Calculations on an O vacancy in a stack of orthorhombic Hf0.5Zr0.5O2 between W(001) electrodes with 6.0 more O per nm² (in orthorhombic Hf0.5Zr0.5O2, 8.9 Å from the outermost electrode plane at interface 2, site coordinated by 2 Hf and 1 Zr, 7.5×10¹³ cm⁻²) with LAK (remark: one site in one model) yield a Bader charge transfer from defect to electrode, in electrons gained by the electrode of 0.85. Calculations on the initial uptake of MoO2Br2 after the inhibitor (dimethylamino)trimethylsilane (100 Pa; a layer with a one-molecule gap in each cell wherever it stays) on bare Mo(110) vs. a-SiO2 (4.1 OH/nm²) (precursor partial pressure 10 Pa) with transition-state theory on r²SCAN+rVV10 (no better than guessing on published processes) (remark: this method missed its lab check on sticking probabilities; first steps on ideal surfaces, not a film's selectivity; one patch of a glass that a learned potential made; the slab has a lower form; this approach missed its lab check on selectivity; uptake on Mo(110) may be too high) yield a log10 of the uptake rate ratio of Mo(110) to SiO2 at 250 °C of 6.8. With r²SCAN+rVV10, we obtain for the reaction N-H* + MoO2Cl2 → N-MoO2Cl* + HCl at a full inhibitor layer of butyltrihydroxysilane (bound by Si(nBu)(OH)3 + NH2* → SiC4H11O3* + NH3; 3.4 per nm²) on NH2/NH-terminated amorphous Si3N4 (4.3 NH2/nm², 4.3 NH/nm²) (lateral cell area: 1.16 nm²) (remark: an unconfirmed saddle; one patch of a glass that a learned potential made; the slab has a lower form) a Bader partial charge on the reacting N atom in the transition-state structure of -1.65 e, a Bader partial charge on the reacting H atom in the transition-state structure of 0.40 e, a Bader partial charge on the reacting Mo atom in the transition-state structure of 2.51 e and a Bader partial charge on the reacting Cl atom in the transition-state structure of -0.36 e. With HSE06-D3//r²SCAN+rVV10, we obtain for XeF2 on mono-H-terminated Ge(100)-(2×1), both dimer atoms carrying one H each (molecular adsorbate, areal density 0.78 nm⁻²) (remark: not checked against measurements; at best metastable, as a reacted form is lower in r2SCAN+rVV10) a ΔE_ads (negative means binding) of -0.27 eV. Calculations on the bcc Mo Σ11[1-10](332) symmetric tilt GB with RPBE (remark: the same calculation in r2SCAN missed its lab check) yield a grain boundary energy per unit area of 1.713 J/m². With rev-vdW-DF2, we obtain for the reaction CCHCHCHCHC* + O* → CCHCHCHCC* + OH* on Ir(111) (remark: not checked against measurements) a reaction energy with each species adsorbed separately of 0.73 eV. With rev-vdW-DF2, we obtain for the reaction Ti(N(CH3)2)(NH2)(Cp)* → Ti(NH2)(Cp)* + N(CH3)2* on N/Ti-terminated TiN(100) (remark: this method puts whole depositions too far uphill) a reaction energy with each species adsorbed separately of 1.01 eV. With ωB97M-V/C-PCM//B3LYP-D4, we obtain for the aqueous cleavage of the Ge-Ge bond of Ge(GeH3)F2-GeH3 (a cluster model of germanium) by OH⁻ (3 further explicit waters, etchant at 1 mol/L, associative path) (remark: this method missed its lab check; no saddle was found, so a constrained structure stands in for it; in ωB97M-V/SMD it lies below a neighboring minimum, so is no barrier from that side) a ΔG of TS1 for Ge-O bond formation at 25 °C with respect to the separate reactants of 29.5 kJ/mol. With a collision-limit estimate on r²SCAN-D4//PBE0-D3(BJ), we obtain for the gas-phase reaction GeMe3(NEtMe) → GeMe3 + NEtMe (remark: not checked against measurements) a log10 of an upper bound on the high-pressure rate constant in s⁻¹ at 200 °C of -11.4, a log10 of an upper bound on the high-pressure rate constant in s⁻¹ at 300 °C of -6.0 and a log10 of an upper bound on the high-pressure rate constant in s⁻¹ at 400 °C of -2.2. Calculations on the elementary step CH3NH2* → CH3* + NH2* on CoSi2(110) with mixed Co/Si termination with RPBE//rev-vdW-DF2 yield a forward activation barrier from the adsorbed reactant of 2.10 eV and a transition-state energy relative to the gas-phase reactant of 1.45 eV. With ωB97M-V//ωB97X-D3(BJ), we obtain for the gas-phase addition MoO2Cl2 + BCl3 → MoO(BCl2O)Cl3 (remark: not checked against measurements; part of the path wasn't followed, so the barrier may be higher) a relative enthalpy ΔH of the singlet TS at 298 K (separated reactants as zero) of 6.3 kJ/mol. Calculations on the reaction O-H* + RuCpEt(CO)2 → O-RuEt(CO)2* + CpH (RuCpEt(CO)2 = dicarbonyl(cyclopentadienyl)(ethyl)ruthenium) on OH-covered Cu2O(100) (5.6 bridging OH per nm²), a model for native Cu oxide (in-plane cell area 1.43 nm², pressure of the gas 10 Pa) with transition-state theory on optB88-vdW//r²SCAN+rVV10 (remark: r2SCAN+rVV10 missed its lab check on sticking probabilities; a higher saddle may lie on the way) yield a log10 of the net rate per site in s⁻¹ at 150 °C, ignoring competing reactions of -7.7, a log10 of the net rate per site in s⁻¹ at 250 °C, ignoring competing reactions of -6.6, a log10 of the net rate per site in s⁻¹ at 350 °C, ignoring competing reactions of -5.8 and a log10 of the net rate per site in s⁻¹ at 450 °C, ignoring competing reactions of -5.2. Calculations on gaseous RuH⁺ (quintet, cation of: ruthenium monohydride) with ωB97X-D3(BJ) (remark: a ground state's spin is unsure) yield a ZPE of 0.119 eV and a harmonic frequency of 1923 cm-1. Calculations on wurtzite AlN alloyed with Li and Ti at 8.33% and 16.7% of the cation sites, respectively (unstressed single-domain crystal, disorder represented by a single Al36Ti8Li4N48 quasirandom cell) with r²SCAN+rVV10 yield a clamped-ion piezoelectric coefficient e33 of -0.56 C/m², an e33 (internal-strain contribution) of 2.54 C/m² and a clamped-ion elastic stiffness constant c33 of 418 GPa. Calculations on an ordered monolayer of the phosphonic acid C6H6F9O3P (R-PO(OH)2 → RPO3H* + H*, R = 1H,1H,2H,2H-perfluorohexyl, H* on a surface anion) on bare (0001) surface of α-Al2O3 with rev-vdW-DF2 (remark: not checked against measurements; a small difference, which magnifies errors; at one density or more, protons moved, so the layer isn't quite the equation's product; at one density or more, includes a rearrangement of the surface) yield an incremental reaction energy per added molecule (2.04 → 2.56 nm⁻², negative if exothermic) of -5.2 eV and an incremental reaction energy per added molecule (2.56 → 3.41 nm⁻², negative if exothermic) of -2.0 eV. With HSE06 ΔSCF on r²SCAN geometries, we obtain for a Ga atom (neighbours O at 1.88, 1.90 and 1.92 Å; H at 1.58 Å; nearest metal In at 3.05 Å; 1.58 Å from the defect) at an O vacancy holding one H (charge +1; as H on metal; the missing O was bonded to 2 Ga and 1 Zn; nearest metals Ga at 1.8 Å, Ga at 2.1 Å, Zn at 2.7 Å, In at 3.6 Å and In at 3.9 Å) in amorphous InGaZnO4 of low density (5.24 g/cm³) (remark: not checked against measurements; a learned potential made the glass; without the cell's charged background, about 0.2 eV higher per unit of positive charge) a Ga 2p core-level shift (CLS) from the mean Ga binding energy in the pristine film of 0.58 eV. Calculations on CH3N(C)CHCH* → CH3N(C)CHC* + H* on Al/Co-terminated CoAl(110) with RPBE//rev-vdW-DF2 (remark: the program warned about an electronic state) yield a forward activation barrier from the adsorbed reactant of 0.27 eV. With HSE06 hybrid DFT, we obtain for a regular Si-N bond near the interface of nitrided SiO2 on Si(001) (1.5 Å into the amorphous SiO2 from interface 1, total charge 0, reaction: Si-N + HF → Si-F + H-N) (remark: one path at one site in one model; may include a change elsewhere in the stack; more than one step, with one saddle converged; not checked against measurements) a forward activation energy of 0.68 eV and a reverse activation energy of 1.34 eV. Calculations on a single F atom on freestanding 1L h-BN with one V_B defect (TS geometry for crossing the membrane) with RPBE-D3(0) on r²SCAN+rVV10 geometries yield a size of the largest atomic moment that opposes the main one (in its PAW sphere) of 0.58 μB and a size of the largest atomic moment (in its PAW sphere) of 0.58 μB. With rev-vdW-DF2, we obtain for S substituting for one Al atom in the first atomic layer of Al-terminated γ-TiAl(110) (4-atom cell indexing) (remark: this method missed its lab check on pure metals) an energy to replace one aluminum atom with sulfur, using gaseous H2S minus H2 as the source and solid aluminum as the sink of -1.55 eV and an energy of segregation from the corresponding site 5.5 Å deep to this site (negative if favorable) of -1.64 eV. With RPBE//r²SCAN+rVV10, we obtain for the reaction Ga* + B(CH3)3(g) → [1 B in Ga's place]* + Ga(CH3)3(g) at a top Ga atom (originally bonded to 3 O) on clean β-Ga2O3(010) (lateral cell area of 1.37 nm²) (remark: not checked against measurements; the surface is metastable, as it has a lower form) a reaction energy for the conversion step of -1.33 eV. Calculations on gaseous Zn(NEt2)2 (name: bis(diethylamido)zinc) with ωB97M-V without VV10//ωB97X-D3(BJ) yield a μ of 0.00 D. Calculations on HfRhSn (P-62c) (r2SCAN structure) with r2SCAN meta-GGA yield a product of bulk resistivity and electron mean free path for current along a, with constant mean free path of 86.1 ×10⁻¹⁶ Ω m², a product of bulk resistivity and electron mean free path for current along c, with constant mean free path of 16.9 ×10⁻¹⁶ Ω m² and a ratio λ/⟨σ⟩ of mean free path to direction-averaged conductivity (constant λ) of 36.4 ×10⁻¹⁶ Ω m². With ωB97M-V//ωB97X-D3(BJ), we obtain for an intermediate of the gas-phase reaction Ru(C2H5)Cp(CO)2 + cyclo[CH2SiH2CH2SiH2] → Ru(CH2SiH2CH2SiH2CH2CH3)Cp(CO)2 (singlet, whose only reacting bonds are the old Ru-C and the new Ru-C; second reactant: a molecular model of a carbosilane ring of two Si; surface modeled: a low-k organosilicate) (remark: not checked against measurements) an enthalpy relative to the separated reactants at 298 K of 167.4 kJ/mol.